Simulation summary

According to r2SCAN, LaAlO [P4/nmm] has a volume of 22.6 Å³ per atom.